monoclinic ZrO2 (P21/c), interstitial O, charge +1, spin 1/2, about C1 symmetry, nucleus: Zr with 8 O at 2.10 to 2.30 Å, 2.19 Å from the atom with the most spin
functional: PBEsol on HSE06 geometries
remark: this charge is never the stable one; the isotropic part lacks core polarization
anisotropic component (A∥ − A$_{iso}$)/2 of the ⁹¹Zr hyperfine tensor: -0.20 MHz

Pt_4 cluster on 1L-MoS$_{2}$, lowest-energy structure found, unreacted with the surface
functional: DFT (PBEsol)
remark: the same calculation in r2SCAN+rVV10 missed its lab check; the program warned about an electronic state
E$_{b}$/n relative to isolated gas-phase atoms (positive = bound): 4.32 eV